r2SCAN+rVV10 gives an O atom (in a molecule with no bond to the surface; bonded to H and P) of intact adsorbed BuPO3H2 on OH-terminated amorphous SiO2 (4.1 OH nm⁻²) (areal coverage of 0.69 per square nanometer) (remark: one small patch, and a learned potential made the glass; the surface is metastable, as it has a lower form) a length of the O–H bond of 0.96 Å, a length of the O–P bond of 1.59 Å and a height along the surface normal, measured from the adsorbate-free slab's topmost heavy atom of 1.7 Å. r2SCAN+rVV10 predicts that a surface O atom (bonded to H and Hf, and to B of the adsorbate; 0.2 Å above the adsorbate-free surface's top heavy atom) beside reacted B2H6 (rearranged) on (-111)-oriented monoclinic HfO2 after surface hydroxylation (2.3 × 10¹⁴ terminal and 2.3 × 10¹⁴ bridging OH groups/cm²) (areal coverage of 0.76 per square nanometer) (remark: other products may be lower) has a length of the O–H bond of 0.96 Å, a length of the O–Hf bond of 2.22 Å and a distance from surface O to the bonded B atom of the adsorbate of 1.46 Å. r2SCAN+rVV10 gives a surface O atom (bonded to H and Al, and to B of the adsorbate; donating an H bond to O; 0.6 Å above the adsorbate-free surface's top heavy atom) beside intact adsorbed BBr3 on hydroxylated α-Al2O3(0001), with 15.3 bridging OH per nm² (coverage 0.73 per nm²) (remark: a bond of the surface opens) a length of the O–H bond of 1.01 Å, a length of the O–Al bond of 2.07 Å, a distance from surface O to the bonded B atom of the adsorbate of 1.45 Å and a H···O distance of the donated hydrogen bond of 1.69 Å. r2SCAN+rVV10 gives a surface O atom (bonded to H, Zn and Ga; donating an H bond to O; 0.5 Å below the adsorbate-free surface's top heavy atom) beside reacted MeOH (split into CH3O (on Ga) and H (on O)) on amorphous InGaZnO4 with 6.9 OH per nm² (coverage 0.86 per nm²) (remark: one small patch, and a learned potential made the glass; the surface is metastable, as it has a lower form; other products may be lower) a length of the O–H bond of 0.99 Å, a length of the O–Zn bond of 1.91 Å, a length of the O–Ga bond of 1.94 Å and a H···O distance of the donated hydrogen bond of 1.76 Å.